{"formula": "ordered AlSe0.75S0.25", "sg": "Cm", "case": "neutral antisite Al on the S sublattice (AlS), supercell of 32 atoms", "xc": "rev-vdW-DF2", "theoretical electronic gap between occupied and empty levels [eV]": 0.083}
{"formula": "ordered WS1.75Se0.25", "sg": "P3m1", "case": "neutral vacant W site (VW) (site 1 of 4), supercell of 48 atoms", "xc": "PBE+D3(BJ)", "theoretical electronic gap between occupied and empty levels [eV]": 0.000}
{"formula": "In3GaTe2Se2", "sg": "P3m1", "xc": "LDA", "theoretical electronic gap between occupied and empty levels [eV]": 0.172}
{"formula": "In2Al2P3Bi", "sg": "Pm", "case": "Si substituting for Bi, 1 in 4", "xc": "PBEsol", "theoretical electronic gap between occupied and empty levels [eV]": 0.000}
{"formula": "Ga2AlAsSb2", "sg": "P3m1", "case": "substitutional Te impurity at the Sb site (TeSb) (next to 3 Al and 1 Ga), sublattice concentration 1/8", "xc": "optB88-vdW", "theoretical electronic gap between occupied and empty levels [eV]": 0.000}
{"formula": "GeSb2Se2Te2", "case": "substitutional Bi impurity at the Te site (BiTe) (3-fold site) in a sheet, sublattice concentration 1/8", "xc": "HSE06", "theoretical electronic gap between occupied and empty levels [eV]": 0.046, "largest atomic spin magnetic moment [Bohr magnetons]": 0.203}
{"formula": "As2SbTe3", "sg": "P3m1", "case": "substitutional Br impurity at the Te site (BrTe) (site 6 of 6), sublattice concentration 1/18", "xc": "r2SCAN+D3(BJ)", "theoretical electronic gap between occupied and empty levels [eV]": 0.000}
{"formula": "hafnium(IV) nitride", "sg": "I4_1/amd", "case": "substitutional Bi impurity at the Hf site (BiHf) (4-fold site), sublattice concentration 1/12", "xc": "PBEsol", "theoretical electronic gap between occupied and empty levels [eV]": 0.000}
{"formula": "w-indium nitride", "case": "neutral N self-interstitial (N_i), supercell of 36 atoms", "xc": "PBE", "remark": "doubtful: the moment doesn't fit the electron count, so bands are partly filled on this k-mesh", "theoretical electronic gap between occupied and empty levels [eV]": 0.000}
{"formula": "Ga4Al2N3P3", "sg": "P3m1", "case": "Cd substituting for Ga (site 1 of 4), 1 in 12", "xc": "PBEsol", "theoretical electronic gap between occupied and empty levels [eV]": 0.000}
{"formula": "Ba3Ti2O7", "sg": "Fmm2", "case": "substitutional N impurity at the O site (NO) (site 3 of 3), sublattice concentration 1/14", "xc": "r2SCAN0", "theoretical electronic gap between occupied and empty levels [eV]": 0.000, "cell spin magnetic moment [Bohr magnetons]": 1, "largest atomic spin magnetic moment [Bohr magnetons]": 0.724}
{"formula": "In4Ga2PNAs4", "sg": "C222", "case": "substitutional S impurity at the As site (SAs) (site 2 of 2), doped with 25% sulfur", "xc": "PBE", "theoretical electronic gap between occupied and empty levels [eV]": 0.000}
{"formula": "Pb3CdS4", "sg": "R-3m", "case": "substitutional Ga impurity at the Cd site (GaCd), sublattice concentration 1/4", "xc": "PBE", "theoretical electronic gap between occupied and empty levels [eV]": 0.000}
{"formula": "ordered Sn0.25Ge0.375Si0.375", "sg": "P3m1", "case": "substitutional In impurity at the Sn site (InSn) (next to 1 Ge and 3 Si), doped with 25% indium", "xc": "r2SCAN+D3(BJ)", "theoretical electronic gap between occupied and empty levels [eV]": 0.000}
{"formula": "In6AlAs7", "sg": "I-4m2", "case": "neutral vacant As site (VAs) (site 2 of 4), supercell of 28 atoms", "xc": "HSE06+D4", "theoretical electronic gap between occupied and empty levels [eV]": 0.000}
{"formula": "γ-HMnO2", "sg": "P21/c", "case": "Zn substituting for Mn, 25% Zn", "xc": "HSE06", "remark": "not the ground state", "theoretical electronic gap between occupied and empty levels [eV]": 0.323, "cell spin magnetic moment [Bohr magnetons]": 11, "largest atomic spin magnetic moment [Bohr magnetons]": 3.878}
{"formula": "Ga3Al2NP4", "sg": "R3m", "case": "substitutional S impurity at the P site (SP) (site 3 of 4), doped with 6.25% sulfur", "xc": "HSE03", "theoretical electronic gap between occupied and empty levels [eV]": 0.000}
{"formula": "TeSe", "sg": "C2", "case": "substitutional Bi impurity at the Te site (BiTe) (site 1 of 2), doped with 5.56% bismuth", "xc": "PBEsol", "theoretical electronic gap between occupied and empty levels [eV]": 0.000}
{"formula": "Ga3Al3As5Sb", "sg": "P3m1", "case": "substitutional Ge impurity at the Ga site (GeGa) (site 3 of 3), doped with 16.7% germanium", "xc": "PBE", "theoretical electronic gap between occupied and empty levels [eV]": 0.000}
{"formula": "SnSi7", "sg": "R3", "case": "neutral Sn vacancy, 32-atom cell", "xc": "LDA", "theoretical electronic gap between occupied and empty levels [eV]": 0.000}
{"formula": "ordered WS1.5Te0.5", "sg": "R3m", "case": "substitutional Ga impurity at the W site (GaW) (next to 3 S and 3 Te), sublattice concentration 1/8", "xc": "HSE06", "remark": "doubtful: the step to a band edge, which was taken from another method's bands, may not hold here", "theoretical electronic gap between occupied and empty levels [eV]": 0.000}
{"formula": "AlVC2", "sg": "P6_3mc", "case": "neutral vacant vanadium site (Va_V), supercell of 32 atoms", "xc": "optB88-vdW", "theoretical electronic gap between occupied and empty levels [eV]": 0.000}
{"formula": "PbSi2N4", "sg": "I-42d", "xc": "HSE06+D3(BJ)", "theoretical electronic gap between occupied and empty levels [eV]": 2.022}
{"formula": "GeBi3SbTe7", "sg": "P3m1", "case": "substitutional As impurity at the Te site (AsTe) (site 7 of 7), doped with 14.3% arsenic", "xc": "LDA", "theoretical electronic gap between occupied and empty levels [eV]": 0.000, "theoretical largest gap near E_F [eV]": 0.211}
{"formula": "Al4TeSe2S", "sg": "P3m1", "case": "substitutional Cl impurity at the Se site (ClSe) (site 1 of 2), sublattice concentration 1/8", "xc": "LDA", "remark": "doubtful: the moment doesn't fit the electron count, so bands are partly filled on this k-mesh", "theoretical electronic gap between occupied and empty levels [eV]": 0.000}
{"formula": "SnGe7Si4", "sg": "P3m1", "case": "substitutional P impurity at the Si site (PSi) (next to 1 Si and 3 Sn), doped with 6.25% phosphorus", "xc": "PBEsol", "theoretical electronic gap between occupied and empty levels [eV]": 0.000}
{"formula": "ordered In0.75Ga0.25As", "sg": "R3m", "case": "substitutional Pb impurity at the Ga site (PbGa), sublattice concentration 1/4", "xc": "PBE", "theoretical electronic gap between occupied and empty levels [eV]": 0.000}
{"formula": "BiSbSeTe2", "sg": "P1", "case": "Pb substituting for Bi (next to 1 Se and 5 Te), 1 in 6", "xc": "PBE+D3(BJ)", "theoretical electronic gap between occupied and empty levels [eV]": 0.000}
{"formula": "zinc-blende cadmium telluride", "sg": "F-43m", "case": "neutral Cd self-interstitial (Cd_i), supercell of 32 atoms", "xc": "PBE0@PBE", "theoretical electronic gap between occupied and empty levels [eV]": 0.943}
{"formula": "tin disulfide", "sg": "I4_1/amd", "case": "substitutional P impurity at the S site (PS), sublattice concentration 1/16", "xc": "HSE06", "theoretical electronic gap between occupied and empty levels [eV]": 0.499, "cell spin magnetic moment [Bohr magnetons]": 1, "largest atomic spin magnetic moment [Bohr magnetons]": 0.311}
{"formula": "SnSiO4", "sg": "P-421m", "case": "Nb substituting for Sn, 1 in 4", "xc": "HSE03", "theoretical electronic gap between occupied and empty levels [eV]": 1.881, "cell spin magnetic moment [Bohr magnetons]": 1, "largest atomic spin magnetic moment [Bohr magnetons]": 0.781}
{"formula": "ordered In0.5Ga0.5Sb", "sg": "Cm", "xc": "PBE", "theoretical electronic gap between occupied and empty levels [eV]": 0.000}